First-principles data

Compound & Space group & Functional & Lowest optical phonon at the zone centre (negative if imaginary) [cm⁻¹] \\
\hline
CsNa₂TaS₄ & I4̄2m, No. 121 & DFT (PBEsol) & 51.61 \\
PtNiSb₄ & P2/m, No. 10 & MACE-MPA-0 (machine-learned potential) & 77.85 \\